We ran r2SCAN+D4 on the Br_Se defect in CdHg3SeTe3 (#160) (site fraction 1/4) and found that its energy of substitution is -0.08 eV.